| formula | space group | system | functional | remark | result |
|---|---|---|---|---|---|
| β-NiZn | Pm-3m | - | DFT-PBE | - | density of states within about 0.2 eV of the Fermi energy 0.599 states/eV per atom; ⟨vF⟩ 4.432 10⁵ m/s |
| zirconium niobium nitride (ZrNb₄N₅) | Immm | - | PBE+SOC | - | density of states within about 0.2 eV of the Fermi energy 0.358 states/eV per atom |
| Co₃PtGe₂Si₂ | Pm | uniaxially strained by +2% along [001], zero transverse strain | TPSS | - | density of states within about 0.2 eV of the Fermi energy 0.370 states/eV per atom |
| AgCdSb3 | I4mm | - | rVV10 | doubtful | density of states within about 0.2 eV of the Fermi energy 0.471 states/eV per atom |
| intermetallic AgCd | P6̄m2 | - | DFT-PBEsol | - | density of states within about 0.2 eV of the Fermi energy 0.295 states/eV per atom; ⟨vF⟩ 12.70 10⁵ m/s |
| intermetallic MnFeNi₂ | I4̄m2 | +3.6% biaxial strain in (001), no Poisson relaxation | DFT-r2SCAN | not the ground state; doubtful | density of states within about 0.2 eV of the Fermi energy 0.462 states/eV per atom; spin polarization near the Fermi level -36.17 % |
| intermetallic CoNiAl₂ | P4/mmm | - | DFT-r2SCAN | - | density of states within about 0.2 eV of the Fermi energy 0.346 states/eV per atom; ⟨vF⟩ 6.525 10⁵ m/s; spin polarization near the Fermi level 21.21 %; largest local magnetic moment (spin contribution) 0.774 μ_B |
| hcp zirconium | - | - | DFT-PBEsol | - | density of states within about 0.2 eV of the Fermi energy 1.011 states/eV per atom |
| NbC | F-43m | - | revPBE | - | density of states within about 0.2 eV of the Fermi energy 0.487 states/eV per atom; ⟨vF⟩ 5.419 10⁵ m/s |
| HfNbO4 | P-4m2 | on the lattice of HfTiO4 | LAK | - | density of states within about 0.2 eV of the Fermi energy 0.703 states/eV per atom |
| V3Pb | P63/mmc | -1% biaxial strain in the (0001) plane | DFT (LDA) | - | density of states within about 0.2 eV of the Fermi energy 1.434 states/eV per atom |
| samarium platinum silicide (SmPtSi₃) | I4mm | under biaxial strain of -1.5% in the (001) plane | DFT-PBE | - | density of states within about 0.2 eV of the Fermi energy 1.719 states/eV per atom; spin polarization near the Fermi level 84.31 %; largest local magnetic moment (spin contribution) 5.389 μ_B; E_strain 4.203 meV per atom; mean in-plane normal stress in the tension-positive convention -2.528 GPa |
| intermetallic MnFe₃ | P2/m | - | LDA (VWN) | - | density of states within about 0.2 eV of the Fermi energy 1.171 states/eV per atom; ⟨vF⟩ 2.579 10⁵ m/s; spin polarization near the Fermi level 36.83 %; largest local magnetic moment (spin contribution) 2.064 μ_B |
| gamma-CuTi | P4/nmm | - | DFT-PBEsol | - | density of states within about 0.2 eV of the Fermi energy 0.591 states/eV per atom |
| iron cobalt boride (Fe₃CoB₄) | Pm | under biaxial strain of -1.5% in the (001) plane | DFT-PBE | - | density of states within about 0.2 eV of the Fermi energy 0.647 states/eV per atom; spin polarization near the Fermi level -69.61 %; largest local magnetic moment (spin contribution) 1.329 μ_B; E_strain 4.984 meV per atom; mean in-plane normal stress in the tension-positive convention -6.969 GPa |
| B20 nickel monosilicide | P2₁3 | uniaxially strained by +4.5% along [110], zero transverse strain | DFT-PBE | - | density of states within about 0.2 eV of the Fermi energy 0.373 states/eV per atom; stress along the uniaxial loading direction (positive for tension) 9.146 GPa |
| Ni2RuCuAl2 | P-4m2 | at 20 GPa | DFT-PBEsol | - | density of states within about 0.2 eV of the Fermi energy 0.744 states/eV per atom |
| L12 FeCu3 | Pm-3m | - | DFT-r2SCAN | not the ground state | density of states within about 0.2 eV of the Fermi energy 1.138 states/eV per atom; ⟨vF⟩ 2.441 10⁵ m/s; spin polarization near the Fermi level -72.89 %; largest local magnetic moment (spin contribution) 3.007 μ_B |
| CsCl-type ruthenium monosilicide | Pm3̄m | 3 GPa | DFT-PBE | doubtful | density of states within about 0.2 eV of the Fermi energy 0.115 states/eV per atom |
| NbTiGe₂Si₂ | C2 | under biaxial strain of +1.6% in the (100) plane | DFT-PBEsol | - | density of states within about 0.2 eV of the Fermi energy 0.315 states/eV per atom |
| manganese iron germanide (Mn₅FeGe₂) | Amm2 | shear strain of +4.5% between the [100] and [010] directions | WC | - | density of states within about 0.2 eV of the Fermi energy 0.843 states/eV per atom; spin polarization near the Fermi level 24.25 %; largest local magnetic moment (spin contribution) 1.549 μ_B |
| CuZr | Cm | - | revPBE | - | density of states within about 0.2 eV of the Fermi energy 0.980 states/eV per atom |
| manganese zinc sulfide (Mn₂ZnS₃) | Immm | +3% axial strain in the [001] direction | DFT (LDA) | not the ground state | density of states within about 0.2 eV of the Fermi energy 0.562 states/eV per atom; spin polarization near the Fermi level -21.65 %; largest local magnetic moment (spin contribution) 3.850 μ_B |
| molybdenum mononitride | P6₃/mmc | - | DFT-PBE | - | density of states within about 0.2 eV of the Fermi energy 0.381 states/eV per atom |
| TiWCN | R3m | - | r2SCAN+SOC | - | density of states within about 0.2 eV of the Fermi energy 0.319 states/eV per atom; ⟨vF⟩ 6.258 10⁵ m/s |
| GeGa₂Te₄ | R3̄m | - | rev-vdW-DF2 | - | density of states within about 0.2 eV of the Fermi energy 0.545 states/eV per atom |
| HfPt2Se6 | P-3m1 | -0.5% uniaxial strain along [1-100] | DFT (LDA) | - | density of states within about 0.2 eV of the Fermi energy 0.144 states/eV per atom |
| Nb₂HfCN₂ | P3m1 | under biaxial strain of +1% in the (112̄0) plane | DFT-PBE | - | density of states within about 0.2 eV of the Fermi energy 0.430 states/eV per atom |
| intermetallic Ni₂GaBi | Pmn2₁ | -0.75% axial strain in the [001] direction | DFT-PBEsol | - | density of states within about 0.2 eV of the Fermi energy 0.612 states/eV per atom |
| GeGa₂S₄ | R3̄m | - | r2SCAN+rVV10 | - | density of states within about 0.2 eV of the Fermi energy 0.127 states/eV per atom |
| L12 Ni₃Ge | - | in the unit cell of Ni₃Si | DFT-PBEsol | doubtful | density of states within about 0.2 eV of the Fermi energy 0.469 states/eV per atom |
| SmSbTe | P4/nmm | shear strain of +1.5% between the [110] and [001] directions | DFT-r2SCAN | - | density of states within about 0.2 eV of the Fermi energy 0.985 states/eV per atom; spin polarization near the Fermi level 56.47 %; largest local magnetic moment (spin contribution) 5.155 μ_B |